{"compound": "amorphous InGaZnO4 of low density (5.24 g/cm³)", "system": "O atom (neighbours Ga at 1.87 Å (which has 4 O), Zn at 1.96 Å (4 O), In at 2.04 Å (5 O)), defect-free, quenched sample 3, 1 eV broadening, energy scale calibrated to ZnO's measured peak", "method": "r²SCAN with a full core hole", "remark": "not checked against measurements; a learned potential made the glass", "peak cross-section of the O K-edge absorption (1st of 3 peaks) [Mb]": 1.04, "peak cross-section of the O K-edge absorption (2nd of 3 peaks) [Mb]": 1.08, "peak cross-section of the O K-edge absorption (3rd of 3 peaks) [Mb]": 0.36}